| Crystal | Symmetry | Case | Theory | Remark | Result |
|---|---|---|---|---|---|
| Mg6GeSe8 | Fm-3m | interstitial Ag atom (Ag_i) | r2SCAN+rVV10 | may include the filling of a band | interstitial silver binding energy 0.20 eV |
| Mg25SnSe27 | I4mm | interstitial Ag | r2SCAN+rVV10 | may include the filling of a band | interstitial silver binding energy 0.08 eV |
| Mg10Cd4SnTe16 | Imm2 | interstitial Ag | r2SCAN+rVV10 | may include the filling of a band | interstitial silver binding energy -0.08 eV |
| ordered SnSe0.75S1.25 | R3m | interstitial Ag atom (Ag_i) | r2SCAN meta-GGA | may include the filling of a band | interstitial silver binding energy 0.09 eV |
| Li3Cd28VSe32 | P-43m | interstitial Ag | r2SCAN+rVV10 | - | interstitial silver binding energy 0.06 eV; volume change on inserting one Ag atom 9.5 Å³; net cell magnetic moment change ΔM for one added Ag atom 1 μB |
| In2Cr3O12 | P21/c | interstitial Ag atom (Ag_i) | r2SCAN meta-GGA | - | interstitial silver binding energy -0.63 eV; volume change on inserting one Ag atom 1.5 Å³; net cell magnetic moment change ΔM for one added Ag atom 1 μB |
| Mg30SnTe32 | P-43m | interstitial Ag | r2SCAN+rVV10 | - | interstitial silver binding energy 1.00 eV; volume change on inserting one Ag atom 24.6 Å³; net cell magnetic moment change ΔM for one added Ag atom 1 μB |